Calculated properties

Within LAK on r2SCAN geometries, a Ga atom (bonded to 4 O; 3.81 Å from the defect) at interstitial H (charge +1; as a hydroxyl; nearest metals Ga at 2.4 Å, In at 2.5 Å, Ga at 2.5 Å, Ga at 2.8 Å and Ga at 3.0 Å) in amorphous In-Ga-Zn oxide (In:Ga:Zn = 2:3:1) (remark: such values missed their lab check; a learned potential made the glass; includes a lasting rearrangement of the glass) is found to have a quadrupole coupling C_Q of ⁷¹Ga of -12.2 MHz.
A Ga atom (bonded to 5 O; 3.25 Å from the defect) at interstitial H (charge -1; as a hydroxyl; nearest metals Ga at 2.2 Å, Ga at 2.3 Å, In at 2.7 Å, Ga at 3.3 Å and Ga at 3.6 Å) in amorphous In-Ga-O with In:Ga = 1:5 was studied in DFT (r2SCAN) (remark: such values missed their lab check; a learned potential made the glass; the structure isn't a minimum in HSE06; it may ionize in a larger cell; metals trap two of the electrons, and in HSE06 such forms are almost never as stable as charge +1), where its quadrupole coupling C_Q of ⁷¹Ga equals 15.2 MHz and its field-gradient asymmetry η equals 0.54.
A Ga atom (bonded to 4 O; 2.44 Å from the defect) at interstitial H (charge +1; as a hydroxyl; nearest metals Ga at 2.4 Å, Ga at 2.4 Å, Ga at 2.5 Å, Ga at 2.9 Å and Zn at 3.1 Å) in amorphous Ga-Zn oxide (Ga:Zn = 5:1) was studied in HSE06 on r2SCAN geometries (remark: such values missed their lab check; a learned potential made the glass), where its quadrupole coupling C_Q of ⁷¹Ga equals -37.7 MHz.
A Ga atom (bonded to 4 O at 1.79 to 1.88 Å) in a-In–Ga–Zn–O with cation ratio In:Ga:Zn = 1:4:1 (defect-free quenched configuration #4) was studied in DFT (r2SCAN) (remark: such values missed their lab check; a learned potential made the glass), where its quadrupole coupling C_Q of ⁷¹Ga equals -19.5 MHz and its field-gradient asymmetry η equals 0.47.
A Ga atom (bonded to 4 O at 1.83 to 1.87 Å) in a-In–Ga–Zn–O with cation ratio In:Ga:Zn = 2:1:2 (defect-free quenched configuration #7) was studied in HSE06 on r2SCAN geometries (remark: such values missed their lab check; a learned potential made the glass), where its quadrupole coupling C_Q of ⁷¹Ga equals -10.6 MHz.
A Ga atom (bonded to 4 O; 2.52 Å from the defect) at interstitial H (charge +1; as a hydroxyl; nearest metals Ga at 2.5 Å, Ga at 2.6 Å, Ga at 2.8 Å, Ga at 2.9 Å and In at 3.1 Å) in amorphous In-Ga-O with In:Ga = 1:2 was studied in DFT (r2SCAN) (remark: such values missed their lab check; a learned potential made the glass; includes a lasting rearrangement of the glass), where its quadrupole coupling C_Q of ⁷¹Ga equals -15.9 MHz and its field-gradient asymmetry η equals 0.70.
A Ga atom (bonded to 5 O at 1.85 to 2.03 Å) in amorphous Ga-Zn-O with Ga:Zn = 1:1 (defect-free quenched configuration #5) was studied in HSE06 on r2SCAN geometries (remark: such values missed their lab check; a learned potential made the glass), where its quadrupole coupling C_Q of ⁷¹Ga equals -15.5 MHz.
A Ga atom (bonded to 4 O; to 5 O without the defect; 2.27 Å from the defect) at an O vacancy holding one H (charge -1; as H on metal; the missing O was bonded to 2 In and 2 Ga; nearest metals Ga at 1.9 Å, In at 2.1 Å, In at 2.2 Å, Ga at 2.3 Å and Ga at 3.6 Å) in amorphous In-Ga oxide (In:Ga = 1:1) was studied in DFT (r2SCAN) (remark: such values missed their lab check; a learned potential made the glass; metals trap two of the electrons, and in HSE06 such forms are almost never as stable as charge +1), where its quadrupole coupling C_Q of ⁷¹Ga equals 31.6 MHz and its field-gradient asymmetry η equals 0.33.
A Ga atom (bonded to 4 O at 1.79 to 1.89 Å) in amorphous Ga-Zn-O with Ga:Zn = 2:1 (defect-free quenched configuration #7) was studied in DFT (r2SCAN) (remark: such values missed their lab check; a learned potential made the glass), where its quadrupole coupling C_Q of ⁷¹Ga equals -14.1 MHz and its field-gradient asymmetry η equals 0.67.
A Ga atom (bonded to 4 O; 3.09 Å from the defect) at an O vacancy holding one H (charge -1; as H on metal; the missing O was bonded to 2 In and 1 Zn; nearest metals In at 1.8 Å, In at 1.9 Å, Zn at 2.2 Å, Ga at 3.3 Å and Zn at 3.5 Å) in a-InGaZnO4 cooled at a rate of 3 × 10¹² K/s was studied in HSE06 on r2SCAN geometries (remark: such values missed their lab check; a learned potential made the glass; it may ionize in a larger cell; metals trap two of the electrons, and in HSE06 such forms are almost never as stable as charge +1), where its quadrupole coupling C_Q of ⁷¹Ga equals 16.4 MHz.
A Ga atom (bonded to 5 O; 3.25 Å from the defect) at interstitial H (charge -1; as H on metal; nearest metals Ga at 1.6 Å, Zn at 2.2 Å, Zn at 2.6 Å, Ga at 3.1 Å and Ga at 3.2 Å) in a-In–Ga–Zn–O with cation ratio In:Ga:Zn = 1:2:1 was studied in LAK on r2SCAN geometries (remark: such values missed their lab check; a learned potential made the glass; usually not the lowest form at this charge; includes a lasting rearrangement of the glass), where its quadrupole coupling C_Q of ⁷¹Ga equals 12.7 MHz.
A Ga atom (neighbours O at 1.87, 1.89 and 1.92 Å; H at 1.68 and 1.79 Å; nearest metal Ga at 3.15 Å; 1.59 Å from the defect) at an O vacancy holding two H (charge 0; as two H on metals; the missing O was bonded to 2 In and 2 Ga; nearest metals Ga at 1.6 Å, Ga at 1.9 Å, In at 2.9 Å, In at 3.4 Å and In at 3.5 Å) in a-In–Ga–Zn–O with cation ratio In:Ga:Zn = 3:2:1 was studied in DFT (r2SCAN) (remark: such values missed their lab check; a learned potential made the glass; includes a lasting rearrangement of the glass), where its quadrupole coupling C_Q of ⁷¹Ga equals -9.1 MHz and its field-gradient asymmetry η equals 0.63.